Simulation summary

A Zr atom (in C9H17N2Zr; bonded to 2 N and 5 C, and to 3 O of the surface) of the adsorbed product of the step O-H* + ZrCp(NMe2)3 → O-Zr(C5H5)(NMe2)2* + HNMe2 on hydroxylated m-ZrO$_{2}$(001) slab with 7.5 bridge-bonded OH per nm² of surface (areal coverage of 0.93 per square nanometer) was studied in HSE06 ΔSCF on r²SCAN+rVV10 geometries (remark: its lab check passed, but had no case like this; the product may have lower forms; less sure for a transition metal in a compound), where its Zr 3d5/2 binding energy shift relative to the substrate peak equals -0.67 eV.